* Zn3Ho2Ca (No. 123): phonons alone in r2SCAN, at 300 K mean free path of electrons at 300 K in r2SCAN, with any correction for spin-orbit coupling 3.7 nm, phonon-limited resistivity at 300 K 42.91 μΩ cm
* SnHgCuAgS4 (No. 82): r2SCAN formation energy -0.35 eV per atom
* Sr3SbBr3 (No. 221): AMSET without the carriers' screening of phonons (r2SCAN's bands fitted to HSE06's, with spin-orbit coupling) share of polar phonons in the pure crystal's scattering of holes at 600 K 99 %, ratio of the best axis's peak power factor with holes at 600 K by AMSET to the worst axis's at that doping 1.0, peak power factor with holes at 600 K by AMSET along the best axis 2.9 μW/(cm K²), conductivity with 10¹⁹ holes per cm³ at 600 K by AMSET 14 S/cm, mobility with 10¹⁹ holes per cm³ at 600 K by AMSET 9 cm²/(V s)
* CdAg4Sr (No. 65): r2SCAN spin polarisation of the current, negative for the minority spin 0.00 %, lowest plasma frequency of any direction 5.06 eV, highest plasma frequency of any direction 7.61 eV, resistivity times mean free path 12.9 10⁻¹⁶ Ω m², resistivity times mean free path, along the best axis 9.0 10⁻¹⁶ Ω m², resistivity times mean free path, along the worst axis 18.3 10⁻¹⁶ Ω m²